With RPBE//rev-vdW-DF2, we obtain for Ru(PF3)4 adsorbed on O-precovered Ru(0001) with 7.5 O atoms per nm² (1.59 nm² surface supercell) (remark: the same calculation in rev-vdW-DF2 missed its lab check on clean surfaces; an adsorbed state may be short-lived) an E_f (vs. Ru(s), HF(g), PH3(g), H2(g)) of -3.65 eV and a weakening of adsorption relative to the clean surface (positive if weaker) of 1.52 eV.
With DFT-r2SCAN, we obtain for an interstitial O2 molecule in amorphous In-Ga-Zn oxide (In:Ga:Zn = 5:1:6) (mean over sites beside voids, Fermi level at the conduction band minimum, against O2 gas) (remark: a learned potential made the glass; not checked against measurements, and a related check on crystals missed; without dispersion) a defect formation energy, q = 0 of 0.72 eV, a defect formation energy, q = -1 of 0.31 eV and a defect formation energy, q = -2 of 0.23 eV.
Calculations on a neutral monovacancy (V_Nb) in niobium (#229) with DFT-r2SCAN (remark: not checked against measurements) yield an energy of formation of 2.79 eV.
Calculations on the CF2C(O)CHC(CF)O adsorbate on Cu(111) with RPBE//rev-vdW-DF2 (remark: the same calculation in rev-vdW-DF2 missed its lab check) yield an E_form using H2O, CH4, HF and H2 gases as references of 13.32 eV.
Calculations on Rh vacancy in Rh (Fm-3m) (in a larger cell of 256 sites) with DFT-r2SCAN (remark: this method missed its lab check on diffusion in compounds, but not in pure metals) yield an energy of formation of 1.78 eV.
Calculations on N occupying the oxygen site in underdense a-InGaZnO4 (ρ = 4.75 g cm⁻³) (on O site, pre-defect bond distances to Zn/In/In = 2.06/2.07/2.09 Å, EC − EF = 0, w.r.t. ½N2 and ½O2) with DFT-r2SCAN (remark: a learned potential made the glass; not checked against measurements, and a related check on crystals missed; one site in one model) yield a defect formation energy, q = +1 of 5.17 eV and a defect formation energy, q = -1 of 3.76 eV.
With r2SCAN+rVV10//rev-vdW-DF2, we obtain for the CH3N(CH3)CH2CN(CH3)CH3 adsorbate on Co(0001) (remark: the same calculation in rev-vdW-DF2 missed its lab check) a formation energy E_f with respect to gaseous CH4, NH3 and H2 of 5.74 eV.
With DFT-r2SCAN, we obtain for amorphous indium zinc oxide (2:1 In:Zn) with one O replaced by Cl (O site with original O–In bond lengths of 2.07, 2.15, 2.23 and 2.52 Å, EF at the CBM, referenced to ½Cl2 and ½O2) (remark: a learned potential made the glass; not checked against measurements; one site in one model; includes a lasting rearrangement of the glass) a defect formation energy, q = +1 of 0.65 eV.
With r2SCAN+rVV10//rev-vdW-DF2, we obtain for CH3NH adsorbed on Al/Ni-terminated NiAl(110) (remark: the same calculation in rev-vdW-DF2 missed its lab check) a formation energy E_f with respect to gaseous CH4, NH3 and H2 of 0.52 eV.
Calculations on adsorbed TiCl2 on N/Ti-terminated TiN(100) with r2SCAN+rVV10//rev-vdW-DF2 (remark: the same calculation in rev-vdW-DF2 missed its lab check) yield a reaction energy of formation from solid titanium, gaseous HCl and gaseous H2 of -4.15 eV.
With DFT-r2SCAN, we obtain for an O vacancy near the interface of amorphous Hf0.5Zr0.5O2 on amorphous SiO2 (2.7 Å into the amorphous Hf0.5Zr0.5O2 from interface 1, at a site bonded to 2 Hf + 1 Zr, Fermi level at the VBM of amorphous Hf0.5Zr0.5O2, against O2 molecules) (remark: one site in one model; includes a wider rearrangement of the stack; not converged with the cell's size; not checked against measurements) a formation energy (q = +1) of 2.95 eV.
With HISS, we obtain for interstitial molecular O2 in amorphous In-Ga-Zn-O with In:Ga:Zn of 3:2:1 (void-adjacent site, q = 0 geometry: triplet O2, d(O–Zn) = 2.36 Å, no metal bond on the second O, EF = E_CBM, referenced to gas-phase O2) (remark: a learned potential made the glass; not checked against measurements, and a related check on crystals missed; without dispersion; one site in one model) a defect formation energy, q = 0 of 1.16 eV, a defect formation energy, q = -1 of 0.03 eV and a defect formation energy, q = -2 of -0.93 eV.
Calculations on SiH2Cl on Si-terminated C54 TiSi2(111) with 8.8 preadsorbed Br atoms per nm² (1.36 nm² surface supercell) with RPBE//rev-vdW-DF2 (remark: the same calculation in rev-vdW-DF2 missed its lab check on clean surfaces; the surface itself rearranges; the layer has a lower arrangement that the search missed; the search may have missed a lower arrangement of the layer; may include a further rebuilding of the surface; the layer is metastable) yield a formation energy E_f with respect to gaseous SiH4, HCl and H2 of 0.22 eV and a weakening of adsorption relative to the clean surface (positive if weaker) of 0.90 eV.
Calculations on Al(CH3CH(CH2)CH3) adsorbed on Al-terminated γ-TiAl(110) with optB88-vdW//rev-vdW-DF2 (remark: the same calculation in rev-vdW-DF2 missed its lab check) yield a reaction energy of formation from solid aluminum, gaseous CH4 and gaseous H2 of 1.40 eV.
Calculations on interstitial O2 in amorphous In-Zn-O (In:Zn = 1:1) (at a site beside a void where it rests at charge 0 as a triplet O2 molecule, with O bonded to Zn at 2.39 Å, and O bonded to Zn at 2.46 Å, Fermi level at the conduction band minimum, against O2 gas) with HISS (remark: a learned potential made the glass; not checked against measurements, and a related check on crystals missed; without dispersion; one site in one model) yield a defect formation energy, q = 0 of 1.43 eV and a defect formation energy, q = -1 of 0.30 eV.
With rev-vdW-DF2, we obtain for CHCHCHCHCHO adsorbed on Ni(111) (remark: this method missed its lab check) a formation energy E_f with respect to gaseous CH4, H2O and H2 of 4.95 eV.